- Y₃LuO₈ (Cm, #8): AM05 (remark: doubtful: it includes the strain energy of another functional's geometry) mixing energy relative to YO₂ and LuO₂ in the C2/m structure 1.434 meV per atom